At the r2SCAN-D4//PBE0-D3(BJ) level, the gas-phase reaction Zr(SiH3)Cl3 → Zr(SiH3)Cl2 + Cl (remark: not checked against measurements) shows a bond dissociation enthalpy at 298 K of 504.0 kJ/mol.

According to r2SCAN-D4//PBE0-D3(BJ), the gas-phase reaction GaMe2(nBu) → GaMe2 + nBu (remark: not checked against measurements) has a bond dissociation enthalpy at 298 K of 275.4 kJ/mol.

According to ωB97M(2)//PBE0-D3(BJ), the gas-phase reaction LaCp2(tBu) → LaCp2 + tBu (remark: not checked against measurements) has a bond dissociation enthalpy at 298 K of 232.5 kJ/mol.

According to ωB97M-V//PBE0-D3(BJ), the gas-phase reaction TaFCl4 → TaFCl3 + Cl has a bond dissociation enthalpy at 298 K of 363.3 kJ/mol, a Gibbs energy of reaction at 298 K and 1 bar of 317 kJ/mol, a Gibbs energy of reaction at 500 K and 1 bar of 286 kJ/mol and a Gibbs energy of reaction at 700 K and 1 bar of 255 kJ/mol.

At the ωB97M-V//PBE0-D3(BJ) level, the gas-phase reaction Cu(OAc)2 → Cu(OAc) + OAc (remark: not checked against measurements) shows a bond dissociation enthalpy at 298 K of 352.6 kJ/mol, a Gibbs energy of reaction at 298 K and 1 bar of 295 kJ/mol, a Gibbs energy of reaction at 500 K and 1 bar of 255 kJ/mol and a Gibbs energy of reaction at 700 K and 1 bar of 215 kJ/mol.

According to r2SCAN-D4//PBE0-D3(BJ), the gas-phase reaction SnH3Et → SnH2Et + H has a bond dissociation enthalpy at 298 K of 305.8 kJ/mol.

At the r2SCAN-D4//PBE0-D3(BJ) level, the gas-phase reaction SiH2(py) → SiH2 + pyridine (py: pyridine) (remark: not checked against measurements) shows a bond dissociation enthalpy at 298 K of 154.3 kJ/mol.

According to ωB97M-V//PBE0-D3(BJ) in PySCF, the gas-phase reaction B(NMe2)(OH)2 → B(OH)2 + NMe2 (remark: not checked against measurements) has a bond dissociation enthalpy at 298 K of 490.8 kJ/mol.

According to ωB97M-V//PBE0-D3(BJ), the gas-phase reaction MoO2F2 → MoO2F + F has a bond dissociation enthalpy at 298 K of 540.8 kJ/mol, a Gibbs energy of reaction at 298 K and 1 bar of 495 kJ/mol, a Gibbs energy of reaction at 500 K and 1 bar of 465 kJ/mol and a Gibbs energy of reaction at 700 K and 1 bar of 434 kJ/mol.

According to PBE0-D3(BJ), the gas-phase reaction InF3(C2H4) → InF3 + C2H4 (remark: this method missed its lab check) has a bond dissociation enthalpy at 298 K of 71.0 kJ/mol and a reaction entropy at 298 K and 1 bar of 110 J/(mol K).

At the PBE0-D3(BJ) level, the gas-phase reaction AgCl(thf) → AgCl + THF (thf: tetrahydrofuran) (remark: not checked against measurements) shows a bond dissociation enthalpy at 298 K of 91.0 kJ/mol and a reaction entropy at 298 K and 1 bar of 140 J/(mol K).

According to ωB97M-V//PBE0-D3(BJ), the gas-phase reaction TaCl5(CO) → TaCl5 + CO (remark: not checked against measurements) has a bond dissociation enthalpy at 298 K of 32.6 kJ/mol, a Gibbs energy of reaction at 298 K and 1 bar of -10 kJ/mol, a Gibbs energy of reaction at 500 K and 1 bar of -40 kJ/mol and a Gibbs energy of reaction at 700 K and 1 bar of -69 kJ/mol.

At the r2SCAN-D4//PBE0-D3(BJ) level, the gas-phase reaction Co(iPr-fmd)2 → Co(iPr-fmd) + iPr-fmd (iPr-fmd: N,N'-diisopropylformamidinato) (remark: not checked against measurements) shows a bond dissociation enthalpy at 298 K of 388.7 kJ/mol.

According to r2SCAN-D4//PBE0-D3(BJ), the gas-phase reaction Co(MeCp)(CO)2 → Co(CO)2 + MeCp (remark: not checked against measurements) has a bond dissociation enthalpy at 298 K of 361.3 kJ/mol.

At the r2SCAN-D4//PBE0-D3(BJ) level, the gas-phase reaction Cr(CO)5(OH2) → Cr(CO)4(OH2) + CO (remark: this method missed its lab check; a structure keeps a stray imaginary mode) shows a bond dissociation enthalpy at 298 K of 152.4 kJ/mol.

At the ωB97M(2)//PBE0-D3(BJ) level, the gas-phase reaction MoO2Cl2(PMe3) → MoO2Cl2 + PMe3 (remark: this method missed its lab check) shows a bond dissociation enthalpy at 298 K of 99.9 kJ/mol.

According to ωB97M(2)//PBE0-D3(BJ), the gas-phase reaction Ir(Me-amd)(chd) → Ir(chd) + Me-amd (Me-amd: N,N'-dimethylacetamidinato, chd: 1,3-cyclohexadiene) (remark: not checked against measurements) has a bond dissociation enthalpy at 298 K of 498.3 kJ/mol.

According to ωB97M(2)//PBE0-D3(BJ), the gas-phase reaction PH2(OiPr) → PH2 + OiPr (remark: not checked against measurements) has a bond dissociation enthalpy at 298 K of 341.4 kJ/mol.

At the ωB97M-V//PBE0-D3(BJ) level, the gas-phase reaction Zn(dmap)2 → Zn(dmap) + dmap (dmap: 1-dimethylamino-2-propoxo) (remark: not checked against measurements; unsure, as CCSD(T) disagrees) shows a bond dissociation enthalpy at 298 K of 417.7 kJ/mol, a Gibbs energy of reaction at 298 K and 1 bar of 351 kJ/mol, a Gibbs energy of reaction at 500 K and 1 bar of 303 kJ/mol and a Gibbs energy of reaction at 700 K and 1 bar of 256 kJ/mol.

At the ωB97M-V//PBE0-D3(BJ) level, the gas-phase reaction Zr(MeCp)2Me(OMe) → Zr(MeCp)2Me + OMe (remark: not checked against measurements) shows a bond dissociation enthalpy at 298 K of 421.3 kJ/mol, a Gibbs energy of reaction at 298 K and 1 bar of 366 kJ/mol, a Gibbs energy of reaction at 500 K and 1 bar of 328 kJ/mol and a Gibbs energy of reaction at 700 K and 1 bar of 290 kJ/mol.

According to r2SCAN-D4//PBE0-D3(BJ), the gas-phase reaction Zn(iPr)Cl → ZnCl + iPr (remark: the same calculation in ωB97M-V missed its lab check) has a bond dissociation enthalpy at 298 K of 245.7 kJ/mol.

At the CCSD(T)//PBE0-D3(BJ) level, the gas-phase reaction In(dmp) → In + dmp (dmp: 3-dimethylaminopropyl) (remark: not checked against measurements; spin-orbit coupling is treated only roughly) shows a bond dissociation enthalpy at 298 K of 243.3 kJ/mol.

At the r2SCAN-D4//PBE0-D3(BJ) level, the gas-phase reaction Cr(guan)3 → Cr(guan)2 + guan (guan: N,N'-diisopropyl-2-dimethylamidoguanidinato) (remark: not checked against measurements) shows a bond dissociation enthalpy at 298 K of 258.1 kJ/mol.

At the CCSD(T)//PBE0-D3(BJ) level, the gas-phase reaction ScCl3 → ScCl2 + Cl (remark: not checked against measurements) shows a bond dissociation enthalpy at 298 K of 499.2 kJ/mol.